{"compound": "W2TeCl5", "space_group": "C2/m", "method": "r2SCAN+rVV10", "ρ_calc [g/cm^3]": 5.46, "ΔE vs. competing phases [meV/atom]": 70, "cohesive energy per atom [eV per atom]": 4.06}
{"compound": "NaMnO₂", "space_group": "No. 15", "method": "DFT-r2SCAN", "ρ_calc [g/cm^3]": 4.34, "ΔE vs. competing phases [meV/atom]": 39, "cohesive energy per atom [eV per atom]": 4.53, "experiment": "NaMnO2 (β, Pmmn): density = 4.2 g/cm³"}